splitting of CH$_3$OH* into CH$_3$* and OH* on the (211) face of iridium with preadsorbed fluorine at 12.8 × 10¹⁴ cm⁻², A = 1.09 nm²; harmonic transition-state theory on optB88-vdW//rev-vdW-DF2 (remark: the same calculation in rev-vdW-DF2 missed its lab check on clean surfaces' barriers; the barrier may be far too high, as the path may not begin at the reactant's lowest pose); log10 of the forward rate coefficient in s⁻¹ at 200 °C -6.1; log10 of the forward rate coefficient in s⁻¹ at 300 °C -2.8; log10 of the forward rate coefficient in s⁻¹ at 400 °C -0.4
the reaction RhF* → Rh* + F* on Rh(111) precovered with 11.9 Zn per nm², 1.01 nm² cell; harmonic transition-state theory on RPBE//rev-vdW-DF2; log10 of the forward rate coefficient in s⁻¹ at 200 °C 10.6; log10 of the forward rate coefficient in s⁻¹ at 300 °C 10.9; log10 of the forward rate coefficient in s⁻¹ at 400 °C 11.1
*CH$_3$NH$_2$ → *CH$_3$NH + *H on NiAl(100) (Al-terminated); harmonic transition-state theory on r²SCAN+rVV10//rev-vdW-DF2 (remark: the same calculation in rev-vdW-DF2 missed its lab check on barriers); log10 of the forward rate coefficient in s⁻¹ at 200 °C 5.1; log10 of the forward rate coefficient in s⁻¹ at 300 °C 6.6; log10 of the forward rate coefficient in s⁻¹ at 400 °C 7.6; common logarithm of the rate constant of the back reaction in s⁻¹ per site, at 300 °C and unit coverages -2.3; base-10 logarithm of the reactive sticking coefficient at 300 °C 0.0
reaction HfCpCl* → HfCl* + (Cp)* on Hf/N-terminated HfN(100); harmonic transition-state theory on optB88-vdW//rev-vdW-DF2 (remark: the same calculation in rev-vdW-DF2 missed its lab check on barriers; only an estimate, as no saddle converged); log10 of the forward rate coefficient in s⁻¹ at 200 °C -5.4; log10 of the forward rate coefficient in s⁻¹ at 300 °C -2.1; log10 of the forward rate coefficient in s⁻¹ at 400 °C 0.3; common logarithm of the rate constant of the back reaction in s⁻¹ per site, at 300 °C and unit coverages 7.0
reaction MoCp2* → Mo(Cp)* + (Cp)* on Si-terminated Mo3Si(110); harmonic transition-state theory on rev-vdW-DF2 (remark: this method missed its lab check on barriers; an adsorbate's ring lies on the surface, and has nearly left its metal); log10 of the forward rate coefficient in s⁻¹ at 200 °C 10.3; log10 of the forward rate coefficient in s⁻¹ at 300 °C 10.8; log10 of the forward rate coefficient in s⁻¹ at 400 °C 11.2
formation of CCCHCC* and H* from CHCCHCC* on the Al/Co-terminated CoAl(110) slab with O preadsorbed at an areal density of 4.4 nm⁻², A = 0.91 nm²; harmonic transition-state theory on rev-vdW-DF2 (remark: this method missed its lab check on clean surfaces' barriers; the layer rearranges into a lower form than its reference; counts from the reactant's rearranged layer); log10 of the forward rate coefficient in s⁻¹ at 200 °C 7.9; log10 of the forward rate coefficient in s⁻¹ at 300 °C 8.9; log10 of the forward rate coefficient in s⁻¹ at 400 °C 9.6; common logarithm of the rate constant of the back reaction in s⁻¹ per site, at 300 °C and unit coverages 4.9
I loss from TaI$_5$* to give TaI$_4$* and I* on the Si-terminated (10$\bar{1}$2) facet of TaSi$_2$ already carrying 11.8 Si adatoms per nm², A = 1.53 nm²; harmonic transition-state theory on r²SCAN+rVV10//rev-vdW-DF2 (remark: the same calculation in rev-vdW-DF2 missed its lab check on clean surfaces' barriers; an adsorbed state may be short-lived; the saddle has no imaginary mode on a rigid slab; may be too fast, as any rise to the separated fragments isn't counted); log10 of the forward rate coefficient in s⁻¹ at 200 °C 8.8; log10 of the forward rate coefficient in s⁻¹ at 300 °C 9.4; log10 of the forward rate coefficient in s⁻¹ at 400 °C 9.8
*CHCC → *CCC + *H on Mo$_5$Si$_3$(110) (Si-terminated); harmonic transition-state theory on RPBE//rev-vdW-DF2; log10 of the forward rate coefficient in s⁻¹ at 200 °C 2.5; log10 of the forward rate coefficient in s⁻¹ at 300 °C 4.3; log10 of the forward rate coefficient in s⁻¹ at 400 °C 5.6; common logarithm of the rate constant of the back reaction in s⁻¹ per site, at 300 °C and unit coverages 3.3
reaction MoCp(CO)2(NO)* → MoCp(CO)2* + NO* on Mo(110) precovered with 9.1 NH per nm², A = 1.75 nm²; harmonic transition-state theory on r²SCAN+rVV10//rev-vdW-DF2 (remark: the same calculation in rev-vdW-DF2 missed its lab check on clean surfaces' barriers; the layer has a lower arrangement that the search missed; the layer rearranges into a higher form than its reference, and a lower one may exist; may be too fast, as any rise to the separated fragments isn't counted); log10 of the forward rate coefficient in s⁻¹ at 200 °C 1.6; log10 of the forward rate coefficient in s⁻¹ at 300 °C 3.6; log10 of the forward rate coefficient in s⁻¹ at 400 °C 5.0; log10 of the unblocked reaction probability per gas-surface encounter at 300 °C (no blocking by the layer) 0.0
reaction Ni(dmap)2* → Ni(CH3N(CH3)CH2C(CH3)O)(dmap)* + H* on Ni/Si-terminated NiSi(111) precovered with 7.8 Ni per nm², 1.54 nm² cell, dmap: 1-dimethylamino-2-propoxide; harmonic transition-state theory on optB88-vdW//rev-vdW-DF2 (remark: the same calculation in rev-vdW-DF2 missed its lab check on clean surfaces' barriers; the barrier may be too high, as the path starts above the reactants' lowest state; may be too fast, as any rise to the separated fragments isn't counted); log10 of the forward rate coefficient in s⁻¹ at 200 °C 0.7; log10 of the forward rate coefficient in s⁻¹ at 300 °C 2.8; log10 of the forward rate coefficient in s⁻¹ at 400 °C 4.4; base-10 logarithm of the reactive sticking coefficient at 300 °C 0.0
reaction Co(cyclo[CCHCHCHCH])(CO)2* → Co(CO)2* + cyclo[CCHCHCHCH]* on Co/Si-terminated CoSi2(110); harmonic transition-state theory on optB88-vdW//rev-vdW-DF2 (remark: the same calculation in rev-vdW-DF2 missed its lab check on barriers); log10 of the forward rate coefficient in s⁻¹ at 200 °C 6.4; log10 of the forward rate coefficient in s⁻¹ at 300 °C 7.8; log10 of the forward rate coefficient in s⁻¹ at 400 °C 8.8; common logarithm of the rate constant of the back reaction in s⁻¹ per site, at 300 °C and unit coverages 8.4
the reaction AlCl3* → AlCl2* + Cl* on Al/Rh-terminated RhAl(110) precovered with 15.8 Al per nm², 1.01 nm² cell; harmonic transition-state theory on RPBE//rev-vdW-DF2 (remark: the surface itself rearranges; may be too fast, as any rise to the separated fragments isn't counted); log10 of the forward rate coefficient in s⁻¹ at 200 °C 11.7; log10 of the forward rate coefficient in s⁻¹ at 300 °C 11.9; log10 of the forward rate coefficient in s⁻¹ at 400 °C 12.0; base-10 logarithm of the reactive sticking coefficient at 300 °C 0.0